Computed values

Task: estimate the PBEsol result for rhombohedral Pb3ZnSTe3 in R3m.
Answer: elastic constant C44 -0.12 GPa